DFT (r2SCAN) predicts that NiPt5Sb in P4/mmm has a nearest neighbours (Pt–Sb) of 2.70 Å and a nearest neighbours (Ni–Pt) of 2.74 Å.

DFT (r2SCAN) predicts that MgPdP in P21/m has a wavelength (dip in reflectance) of 600 nm and a reflectance (dip in reflectance) of 27 %.